DFT results

## Pb4S2SeTe (R3m), neutral sulfur vacancy (site 2 of 2), 32-atom supercell at -2% equibiaxial strain parallel to (0001), pure elements as reservoirs
PET-OMat-S (machine-learned potential) results
formation energy E_f: 2.04 eV